Simulation summary

[RPBE] In2TeS (space group Pmn21), (100) surface, 8.4 Å film: E_vac − E_CBM = 4.40 eV
[HSE06@PBE] trigonal In2SeS (space group #156), sheet, 3 monolayers (remark: doubtful): E_vac − E_CBM = 4.65 eV
[WC] MgCd2SeTe2 (space group P3m1), (11-20) surface, 9.1 Å film: E_vac − E_CBM = 3.80 eV
[B3LYP] trigonal InGaAsSb(11-20) surface (space group #156), 8.6 Å thick film: E_vac − E_CBM = 3.39 eV
[DFT (PBEsol)] antimony(III) selenide, sheet: E_vac − E_CBM = 4.56 eV
[HSE06@PBE] PbFCl-type bismuthyl bromide, sheet, 1L nanosheet: E_vac − E_CBM = 4.52 eV
[HSEsol] monoclinic MgHfTiO5(001) surface (space group #12), 10.1 Å thick film: E_vac − E_CBM = 3.47 eV
[PBE+D3(BJ)] tetragonal aurous iodide (space group #138), sheet, 2 monolayers: E_vac − E_CBM = 3.33 eV